Crystal & System & Functional & Remark & Result \\
\hline
transition state 2 of the Si(OH)$_2$F-OSi(OH)$_3$ + OH⁻ reaction in aqueous solution (Si–O scission, cluster model of SiO$_2$) & 1 further explicit water, etchant at 1 mol/L, associative path; at this point: Si-O breaks & ωB97M-V/SMD//B3LYP-D4 & - & Wiberg bond order between the central Si and the leaving O 0.22; IAO partial charge of the central Si 1.94 e; partial charge on the leaving oxygen from intrinsic atomic orbital analysis -1.07 e \\
(Zn, Si) co-doped layered hexagonal AlN with 8.33% Zn and 8.33% Si on the cation sites, layers held flat & in-plane lattice fixed to that of wurtzite (0001) at +3% biaxial strain, one Al$_{40}$Zn$_4$Si$_4$N$_{48}$ special quasirandom structure & r2SCAN+rVV10 & - & Al effective coordination number 4.1; mean bond length around Al 1.890 Å; Zn effective coordination number 3.9; mean bond length around Zn 1.975 Å; Si effective coordination number 4.1; mean bond length around Si 1.799 Å \\
2-atom Mo cluster on the Al(111) surface & lowest-energy geometry found, no chemical reaction with the support & DFT (PBEsol) & the same calculation in r2SCAN+rVV10 missed its lab check; rests on an intact structure that is metastable against reacting with the surface & energy gain per atom on clustering of isolated adatoms (positive if clustering is favorable) 1.04 eV; ΔE for detaching one adatom to infinite separation on the surface 2.07 eV; formation energy per atom relative to the bulk metal 2.43 eV; mean adsorption energy per atom relative to free atoms (positive = exothermic) 4.69 eV \\
Pca2₁ ZrO$_2$ with Sc on 3.12% and Nb on 3.12% of the cation sites & zero stress, one Zr$_{30}$ScNbO$_{64}$ special quasirandom structure (SQS) & DFT (r2SCAN) & not checked against measurements & mean optical dielectric constant 5.08 \\
OH-terminated α-cristobalite SiO$_2$(101), 4.9 single SiOH/nm² & reaction O-SiH3* + N2H4 → O-SiH2(NHNH2)* + H2 (co-reactant's ligand exchange; following O-H* + SiH3(NiPr2) → O-SiH3* + HNiPr2; the grafted Si is bonded to one O of the surface), A = 1.63 nm² per surface cell & ωB97M-V//r2SCAN+rVV10 with a CCSD(T) cluster correction & r2SCAN+rVV10 missed its lab check on barriers; a higher saddle may lie on the way & barrier height referenced to the adsorbed state 1.61 eV; E$_{TS}$ relative to separated reactants 0.75 eV; reverse barrier from the adsorbed products 1.66 eV \\
reaction of the HF$_2$⁻ anion with Si(NH$_2$)$_3$–N(CH$_3$)$_2$ (model compound for SiCN) that cleaves the Si–N linkage in water & 3 extra explicit H2O, [etchant] = 1 M, associative pathway & LC-ωPBE-D3(BJ)/SMD//B3LYP-D4 & this method missed its lab check; ωB97M-V's Si-N barriers are far below those from measured etch rates & activation free energy at 25 °C (largest rise from the reactants or any earlier minimum) 24.7 kJ/mol; decadic logarithm of the Eyring–Polanyi rate per bond in s⁻¹ at 25 °C with etchant at 1 mol dm⁻³ 8.5 \\
diamond (C) & Si$_{i}$, 1 × 10²⁰ cm⁻³ defects in the -1 charge state, 1 unpaired electron each, at 300 K in the relaxation time approximation, excluding scattering by free carriers & r2SCAN + T-matrix and Boltzmann transport & this method missed its lab check on dopants that give free carriers; leaves out scattering by the defect's spin or reorientation & frequency below which phonons contribute 50% of κ$_L$ 5.0 THz; phonon mean free path ℓ at which the normalised accumulated κ is 50% 1700 nm \\
gaseous AsH2(OMe) & - & PBE0-D3(BJ) & - & As-H bond length (central atom to ligand) 1.535 Å; As-O bond length (central atom to ligand) 1.784 Å; IAO charge on the central As 0.51 e; Bader partial charge on the As centre 1.18 e \\
clean amorphous InGaZnO$_4$ & surface In atom (bonded to 4 O, and to F of the adsorbate; 4.1 Å below the adsorbate-free surface's top heavy atom) beside reacted HF (split into F (on In and Zn) and H (on O)), surface coverage 0.86 nm⁻² & r2SCAN on r2SCAN+rVV10 geometries & one small patch, and a learned potential made the glass; other products may be lower & atoms-in-molecules (AIM) charge on In in the ground state 1.97 e; final-state Bader charge of In, including the core-hole charge 2.37 e \\
wurtzite AlN with Si on 18.8% of the cation sites and compensating vacancies on 6.25% of the cation sites & stress-free, one quasi-random Al36Si9N48 cell & DFT-LDA & the same calculation in r2SCAN+rVV10 missed its lab check & ε$_{xx}$^∞ (x ⊥ c) 4.46; ε$_∞$ parallel to c 4.66 \\
short-circuited SrVO$_3$/BaTiO$_3$/SrVO$_3$ (001) capacitor with a tetragonal P4mm film and VO$_2$-terminated electrodes & 17 cation planes thick, ending in BaO, cubic perovskite SrVO3 strained to fit the film, abrupt single-domain model, at the interface that the polarization points toward & r2SCAN+rVV10 & not checked against measurements & out-of-plane separation Δz between the film's outermost cations and the electrode's terminating plane 1.97 Å; interface-plane rumpling on the electrode side 0.00 Å; net Bader charge on the half of the electrode adjacent to the interface -1.26 e/nm²; average net charge on the film's outermost oxygen atoms from Bader analysis -1.26 e; maximum O–cation rumpling at the film's termination (positive for O outward) -0.05 Å \\
single gas-phase pair of neutral I and Lu atoms & lowest electronic state found, positive when Lu carries the partial positive charge & scalar-relativistic r2SCAN & - & μ(R = 0.4 Å) 2.72 D; μ(R = 0.45 Å) 2.99 D; μ(R = 0.5 Å) 7.28 D; μ(R = 0.6 Å) 5.75 D; μ(R = 0.7 Å) 4.79 D; μ(R = 0.8 Å) 3.90 D \\